Within DFT-PBEsol, a (110) slab of MoSi2-type TaNi2 (no spin) is found to have a surface energy γ of 2.40 J m-2. Within DFT-PBEsol, Ti2GaAl4Si [Cmmm] is found to have a crystallographic density D_x of 4.15 g/cm³, an energy relative to the most stable decomposition products of -1 meV atom⁻¹ and a DOS at the Fermi level of 0.27 per eV per atom. Be2BPN4 [I-42m] was studied in TASK, where its calculated smallest vertical gap minus fundamental gap at the TASK level equals 0.00 eV. Cs2SrPbF6 [Cmcm] (no spin) was studied in DFT-HSE06, where its ΔE_f equals -3.01 eV per atom. A (100) slab of NiO2 [Fd-3m] (no spin) was studied in r²SCAN+U, where its ionisation energy equals 6.87 eV. Within r²SCAN+rVV10, InGa7N8 [Cm] is found to have a mean atomic volume of 11.8 Å3/atom. Within DFT-r2SCAN, the (130) surface of Ti4ZnN2 [Cmcm] is found to have a non-dissociative H2O adsorption energy with the r2SCAN functional of -0.90 eV. Within r²SCAN+D4, HgMo2O7 [Cmc21] is found to have a modulus of elasticity in shear of 32 GPa and a Young's modulus (Y) of 81 GPa.